HISS run on α-Al2O3 in R-3c, interstitial C, net spin 0 μB at charge +4 and 1 μB at charge +3, in a metastable form at charge +3 (remark: the same atoms are lower as another defect; an unsure charge correction; such values missed their lab check) finished: relaxation energy in charge state +4, from the equilibrium geometry of charge state +3 = 2.14 eV, S (q = +4, from the q = +3 geometry) = 43, effective phonon energy ħΩ in charge state +4, along the +4/+3 configuration coordinate = 44 meV, effective phonon energy ħΩ in charge state +3, along the +4/+3 configuration coordinate = 45 meV, free-to-bound emission linewidth at 0 K (hole capture in charge state +3) = 0.80 eV
HISS run on monoclinic ZrO2 in P21/c, Ca on Zr's site, net spin 0 μB at charge 0 and 1 μB at charge -1 (remark: one charge is never the lowest (negative U); such values missed their lab check) finished: relaxation energy in charge state -1, from the equilibrium geometry of charge state 0 = 4.17 eV
DD-r2SCAN run on alpha-quartz O2Si, V_Si, net spin 1 μB at charge -1 and 0 μB at charge -2, in a metastable form at charge -1 (remark: one charge is never the lowest (negative U); such values missed their lab check) finished: relaxation energy in charge state -1, from the equilibrium geometry of charge state -2 = 1.43 eV, S (q = -1, from the q = -2 geometry) = 30, effective phonon energy ħΩ in charge state -1, along the -1/-2 configuration coordinate = 40 meV, relaxation energy in charge state -2, from the equilibrium geometry of charge state -1 = 1.47 eV, S (q = -2, from the q = -1 geometry) = 29, effective phonon energy ħΩ in charge state -2, along the -1/-2 configuration coordinate = 43 meV
r2SCAN run on monoclinic HfO2 in P2_1/c, Re_Hf, net spin 1 μB at charge +2 and 2 μB at charge +1 (remark: such values missed their lab check) finished: relaxation energy in charge state +2, from the equilibrium geometry of charge state +1 = 0.85 eV, S (q = +2, from the q = +1 geometry) = 19, effective phonon energy ħΩ in charge state +2, along the +2/+1 configuration coordinate = 36 meV, relaxation energy in charge state +1, from the equilibrium geometry of charge state +2 = 0.91 eV, S (q = +1, from the q = +2 geometry) = 21, effective phonon energy ħΩ in charge state +1, along the +2/+1 configuration coordinate = 37 meV
DD-r2SCAN run on beta-Si3N4 in P63/m, Pt on Si's site, net spin 0 μB at charge -2 and 1 μB at charge -3 (remark: the spin is unsure; such values missed their lab check) finished: relaxation energy in charge state -2, from the equilibrium geometry of charge state -3 = 1.24 eV, S (q = -2, from the q = -3 geometry) = 38, effective phonon energy ħΩ in charge state -2, along the -2/-3 configuration coordinate = 29 meV, relaxation energy in charge state -3, from the equilibrium geometry of charge state -2 = 1.17 eV, S (q = -3, from the q = -2 geometry) = 27, effective phonon energy ħΩ in charge state -3, along the -2/-3 configuration coordinate = 38 meV
HISS run on 4H-CSi, Si_i, net spin 0 μB at charge +4 and 1 μB at charge +3, in a metastable form at charge +4 (remark: one charge is never the lowest (negative U); an unsure charge correction; such values missed their lab check) finished: relaxation energy in charge state +4, from the equilibrium geometry of charge state +3 = 0.38 eV, S (q = +4, from the q = +3 geometry) = 6.8, effective phonon energy ħΩ in charge state +4, along the +4/+3 configuration coordinate = 48 meV, relaxation energy in charge state +3, from the equilibrium geometry of charge state +4 = 0.42 eV, S (q = +3, from the q = +4 geometry) = 7.0, effective phonon energy ħΩ in charge state +3, along the +4/+3 configuration coordinate = 52 meV
HSE06 run on InGaZnO4 in P2/m, vacancy of Zn next to interstitial H, with its cations ordered, net spin 1 μB at charge +2 and 0 μB at charge +1 (remark: such values missed their lab check) finished: relaxation energy in charge state +2, from the equilibrium geometry of charge state +1 = 0.73 eV, S (q = +2, from the q = +1 geometry) = 22, effective phonon energy ħΩ in charge state +2, along the +2/+1 configuration coordinate = 26 meV, relaxation energy in charge state +1, from the equilibrium geometry of charge state +2 = 1.15 eV, S (q = +1, from the q = +2 geometry) = 32, effective phonon energy ħΩ in charge state +1, along the +2/+1 configuration coordinate = 31 meV
HSE06 run on diamond cubic Si in Fd-3m, As_Si-V_Si pair, net spin 1 μB at charge 0 and 0 μB at charge -1 (remark: the spin is unsure; such values missed their lab check) finished: relaxation energy in charge state 0, from the equilibrium geometry of charge state -1 = 0.30 eV, S (q = 0, from the q = -1 geometry) = 18, effective phonon energy ħΩ in charge state 0, along the 0/-1 configuration coordinate = 16 meV, relaxation energy in charge state -1, from the equilibrium geometry of charge state 0 = 0.27 eV, S (q = -1, from the q = 0 geometry) = 17, effective phonon energy ħΩ in charge state -1, along the 0/-1 configuration coordinate = 16 meV